formula & case & method & remark & result \\
\hline
the aqueous cleavage of the Si-Si bond of SiH(OH)2-SiH3 (a cluster model of silicon) by NH2O⁻ & 3 further explicit waters, etchant at 1 mol/L, associative path & DLPNO-CCSD(T)/CBS//B3LYP-D4 plus ωB97M-V/SMD solvation & this method missed its lab check & overall free-energy barrier ΔG‡ (25 °C, largest climb from the reactants or any earlier minimum) 37.8 kJ mol⁻¹; log10 of the per-bond transition state theory rate in s⁻¹ at 25 °C in 1 M etchant 6.2 \\
a-InGaZnO4 surface at a coverage of 6.9 OH/nm² & band of the Ga-O stretch of O bonded to Ga and Ti (mixed with the Ti-O stretch of OH bonded to Ga and Ti; Ti-Cl stretch of Cl bonded to Ti; one mode per cell) at the reacting site after the step O-H* + TiCl4 → O-TiCl3* + HCl, computational cell 1.2 nm² in area & r2SCAN+rVV10 & not checked against measurements; one small patch, and a learned potential made the glass; the product may have lower forms & per-cell infrared absorption intensity for light polarized normal to the surface 5.5 km/mol \\
unmodified rhodium (111) & ordered monolayer of the carboxylic acid C8H8O2 (R-COOH → RCOO* + ½ H2, R = benzyl), Γ = 3.22 molecules nm⁻², 1/cell & rev-vdW-DF2 & this kind of calculation missed its lab check; such changes were mostly too negative & coating-induced work function change -1.20 eV \\
reaction Ti(CH3)Cl3* + SiI3* → Ti(CH3)Cl2* + SiClI3* on Si-terminated C49-TiSi2(021) (axes a < c < b) & - & harmonic transition-state theory on optB88-vdW//rev-vdW-DF2 & the same calculation in rev-vdW-DF2 missed its lab check on barriers; an adsorbed state has a lower form, perhaps behind a barrier; the surface itself rearranges; an adsorbate has partly split; DFT didn't follow the whole path & base-10 logarithm of the per-site forward rate constant in s⁻¹ at 200 °C and unit coverages 7.1; base-10 logarithm of the per-site forward rate constant in s⁻¹ at 300 °C and unit coverages 8.0; base-10 logarithm of the per-site forward rate constant in s⁻¹ at 400 °C and unit coverages 8.7 \\